Calculated properties

## Rh2PtNi (space group P4/mmm), Fe substituting for Pt, 1 in 8
r²SCAN results
remark: doubtful
energy of substitution: -0.1 eV

## YAu2Si2 (space group I4/mmm, tetragonal)
r2SCAN+SOC results
density of electronic states g(E) within roughly 0.4 eV on either side of the Fermi level: 0.239 states/eV per atom

## Fe3B7O13Cl (space group R3c, rhombohedral)
r2SCAN+rVV10 results
largest local magnetic moment (spin contribution): 3.498 μ_B

## In4Al2P3As3 (space group R3, rhombohedral), neutral point defect P_As (site 2 of 3), 24-atom supercell, referenced to the pure elements
PBEsol results
ΔE_f: -0.2 eV

## Mg2ScTaO6 (space group R3, rhombohedral), point defect Ti_Sc, 1 out of 4
mBEEF results
remark: doubtful: the run may have ended in a false, metastable or unconverged electronic or spin state
calculated largest spacing between adjacent energy levels near the Fermi level: 4.008 eV
calculated energy gap between occupied and unoccupied states: 0.000 eV

## Mg4Al7Ge (space group C2, monoclinic), closely spaced impurity pair
HSE06 results
density of electronic states g(E) within roughly 0.4 eV on either side of the Fermi level: 0.377 states/eV per atom

## Al4As3Sb (space group P3m1, trigonal), neutral point defect As_Sb (site 2 of 2), supercell of 64 atoms
LC-ωPBE results
calculated largest spacing between adjacent energy levels near the Fermi level: 5.786 eV
calculated energy gap between occupied and unoccupied states: 5.786 eV

## Sc5Te8 (space group C2/m, monoclinic), point defect Se_Te (site 2 of 3), 1 out of 16
r²SCAN results
density of electronic states g(E) within roughly 0.4 eV on either side of the Fermi level: 0.286 states/eV per atom

## RbTcF6 (space group R-3m, rhombohedral)
r²SCAN results
calculated bandgap: 0.0 eV

## BiAs3S6 (space group P21/m)
r2SCAN+D3(BJ) results
lattice parameter along the a axis: 11.28 Å
b: 3.681 Å
c-axis length: 11.50 Å
D_calc: 4.596 g/cm3
avg. NN distance r_NN: 2.408 Å
β (conventional cell): 108.8 degrees

## NbNi17 (space group Amm2, orthorhombic), closely spaced impurity pair
r²SCAN results
remark: doubtful: it includes the strain energy of another functional's geometry
defect–defect interaction energy (negative if attractive): 0.655 eV

## YMnRuC2 (space group I-4m2), neutral Ru vacancy, 25-atom cell
HSE06 results
remark: doubtful
net magnetic moment of the simulation cell (spin only): 9.197 μ_B

## MgRh4Se8(001) slab (space group F-43m, cubic), 10.4-Å-thick slab
PBEsol results
density of electronic states g(E) within roughly 0.2 eV on either side of the Fermi level: 0.582 states/eV per atom

## KNbO3 (space group Amm2), N substituting for O (5-fold site), 1 in 24
r²SCAN results
net magnetic moment of the simulation cell (spin only): 1 μ_B
largest local magnetic moment (spin contribution): 0.672 μ_B

## tetragonal YC2 (space group I4/mmm)
vdW-DF3-opt2 results
density of electronic states g(E) within roughly 0.4 eV on either side of the Fermi level: 0.267 states/eV per atom

## Pt2NiCu3, (001) film, about 11 Å thick (on the ordered crystal's own axes), with Co for the outermost Cu
HSE06 results
remark: doubtful
density of electronic states g(E) within roughly 0.2 eV on either side of the Fermi level: 0.321 states/eV per atom
spin polarization ratio near the Fermi energy: -26.59 %

## Al (space group I4/mmm, tetragonal), point defect Ir_Al, 1.56% Ir substitution
vdW-DF-cx results
density of electronic states g(E) within roughly 0.4 eV on either side of the Fermi level: 0.379 states/eV per atom

## LaSc3O6 (space group R3, rhombohedral)
HSEsol results
calculated largest spacing between adjacent energy levels near the Fermi level: 5.978 eV
calculated energy gap between occupied and unoccupied states: 5.978 eV

## MnPO4 (space group Pnma, orthorhombic)
PBEsol+DMFT results
remark: not the ground state
long-time d-shell moment in the paramagnet (maximum over sites): 3.920 μ_B
largest instantaneous d-shell moment m_inst: 3.991 μ_B

## Hf3FeCo2 (space group P-3m1), neutral Fe vacancy, 36-atom cell
PBEsol results
density of electronic states g(E) within roughly 0.4 eV on either side of the Fermi level: 0.762 states/eV per atom
spin polarization ratio near the Fermi energy: 14.47 %
net magnetic moment of the simulation cell (spin only): 9.776 μ_B
largest local magnetic moment (spin contribution): 0.913 μ_B

## GaAlSb2(100) slab (space group Pmn2_1, orthorhombic), 4.3-Å-thick slab
MS1 results
ionisation energy: 5.4 eV

## Pb2STe(11-20) slab (space group R3m, rhombohedral), 6.4-Å-thick slab
HISS results
ionisation energy: 5.2 eV

## Heusler TiPd2Sn (space group Fm-3m), (110) surface, 4.5 Å film
HSE06 results
remark: doubtful: it includes the strain energy of another functional's geometry
surface formation energy: 1.3 J m⁻²

## RhSbO4(010) slab (space group P2_1/c, monoclinic), 9.2-Å-thick slab
r²SCAN results
calculated bandgap: 0.6 eV

## Rb2GeCl4Br2 (space group I4/mmm, tetragonal), neutral point defect V_Cl, supercell of 36 atoms
PBEsol results
remark: doubtful: the moment doesn't fit the electron count, so bands are partly filled on this k-mesh
net magnetic moment of the simulation cell (spin only): 0.750 μ_B
largest local magnetic moment (spin contribution): 0.166 μ_B

## TiTa2Nb3C3 (space group R3, rhombohedral)
r²SCAN results
density of electronic states g(E) within roughly 0.4 eV on either side of the Fermi level: 0.510 states/eV per atom

## CoNi2(001) slab (space group C2/c, monoclinic), 12.0-Å-thick slab
r²SCAN results
surface formation energy: 2.2 J m⁻²

## Ca6ZrSe8 (space group Fm-3m, cubic), neutral point defect V_Se (6-fold site), supercell of 30 atoms
PBEsol results
remark: doubtful
net magnetic moment of the simulation cell (spin only): 0.100 μ_B
largest local magnetic moment (spin contribution): 0.031 μ_B

## ZnCd3SSe2Te (space group Amm2)
Stillinger-Weber (force field) results
bulk modulus B_0: 58 GPa

## alpha-HgS, point defect Pd_Hg, 1 out of 12
rVV10 results
energy of substitution: 0.6 eV

## YScSe2 (space group P-3m1, trigonal), neutral point defect Sc_Y, 36-atom supercell, referenced to the pure elements
PBEsol results
ΔE_f: 0.4 eV

## Ga2SeS, neutral point defect S_Ga (next to 1 Ga, 2 S and 1 Se) in a sheet, supercell of 32 atoms
PBEsol+D3 results
remark: doubtful
electron affinity: 5.2 eV